DFT results

According to DFT (r2SCAN), a (110) slab of AgAl5S8 (F-43m) (terminated by S (out of AlS2) over AlS (out of AlS2) and AgAl3S4, from the bulk band edges) has an electron affinity χ of 3.90 eV.

According to r2SCAN+U, a (021) slab of monoclinic CrF3K (terminated by 2 F over F, from the bulk band edges) has an electron affinity χ of 2.23 eV.

At the DFT (r2SCAN) level, a (10-1) slab of CsF2NO4S2 (P21/c) (terminated by O over N, from the bulk band edges) shows an electron affinity χ of 1.44 eV.

At the DFT (r2SCAN) level, a (110) slab of CuLa4LiO8 (Cmmm) (terminated by half a plane of Li over La, from the bulk band edges) shows an electron affinity χ of 2.31 eV.

At the DFT (r2SCAN) level, a (110) slab of BiMg2O6P (Cmcm) (terminated by MgO over 2 O, from the bulk band edges) shows an electron affinity χ of 2.51 eV.

According to DFT (r2SCAN), a (210) slab of inverse perovskite Ca3OSn (terminated by half a plane of CaSn over Ca2O, from the bulk band edges) has an electron affinity χ of 2.76 eV.

At the DFT (r2SCAN) level, a (10-10) slab of F6HfRb2 (P-3m1) (terminated by Rb over F, from the bulk band edges) shows an electron affinity χ of -0.28 eV.

According to DFT (r2SCAN), the (110) surface of Cu3POSe3 (Cm) (ending in half a plane of Se over CuSe, from the bulk band edges) has an electron affinity χ of 4.67 eV.

At the r2SCAN+rVV10 level, a (0001) slab of BiSb3Te6 (R3m) (terminated by Te over Bi, from the bulk band edges) shows an electron affinity χ of 4.48 eV.

According to r2SCAN+rVV10, a (100) slab of ordered SiSe1.5S0.5 (Cm) (terminated by 2 Se over 2 Si, from the bulk band edges) has an electron affinity χ of 3.57 eV.

At the hybrid DFT (HSE06) level, the (100) surface of C24H32CuN4O6 (P-1) (ending in H (out of CH3) over H (out of CH2), CH (out of CH2), H, CO, CH2 (out of CH3) and H, from the bulk band edges) shows an electron affinity χ of 2.17 eV.

According to hybrid DFT (HSE06), a (101) slab of BaCdFSb (P4/nmm) (terminated by Ba over CdF, from the bulk band edges) has an electron affinity χ of 1.92 eV.

According to DFT (r2SCAN), a (111) slab of fluorite HfO2 (terminated by O over Hf, from the bulk band edges) has an electron affinity χ of 2.81 eV. Measurements on HfO2 (phase not stated) find an electron affinity of 2.5 eV.

According to hybrid DFT (HSE06), a (10-10) slab of F6KNaTh (P-3) (terminated by half a plane of Na over F, from the bulk band edges) has an electron affinity χ of -0.30 eV.

At the DFT (r2SCAN) level, a (010) slab of Ca3O6Te (P21/c) (terminated by O over O and CaO, from the bulk band edges) shows an electron affinity χ of 2.60 eV.

According to DFT (r2SCAN), the (010) surface of M'-LuTaO4 (P2/c) (ending in 2 O over Lu, from the bulk band edges) has an electron affinity χ of 3.44 eV.

According to hybrid DFT (HSE06), a (11-20) slab of ordered LiTa0.5Nb0.5O3 (R3) (terminated by O over O and O, from the bulk band edges) has an electron affinity χ of 4.04 eV.

According to hybrid DFT (HSE06), the (010) surface of BiCrO3 (Pnma) (ending in half a plane of BiO over O, from the bulk band edges) has an electron affinity χ of 1.68 eV.

According to DFT (r2SCAN), a (11-20) slab of As4Cu6S12Zn3 (R3) (terminated by As over S and ZnS, from the bulk band edges) has an electron affinity χ of 4.12 eV.

According to DFT (r2SCAN), a (110) slab of calciborite (B2CaO4) (Pccn) (terminated by Ca over O, from the bulk band edges) has an electron affinity χ of -1.86 eV.

At the hybrid DFT (HSE06) level, the (001) surface of Sr2MgRhO6 (I4/m) (ending in Sr2O2 over MgRhO4, from the bulk band edges) shows an electron affinity χ of 4.30 eV.

According to hybrid DFT (HSE06), a (010) slab of Ca3N3V (Cmcm) (terminated by 3 Ca over 3 N, from the bulk band edges) has an electron affinity χ of 0.84 eV.

At the DFT (r2SCAN) level, the (010) surface of AgAlO2 (Pna21) (ending in O over AgAl, from the bulk band edges) shows an electron affinity χ of 5.12 eV.

At the DFT (r2SCAN) level, a (10-13) slab of AsO6SbZn (P-31c) (terminated by half a plane of O over O, As, O, Zn, O, As, O, 2 O and SbO2, from the bulk band edges) shows an electron affinity χ of 6.04 eV.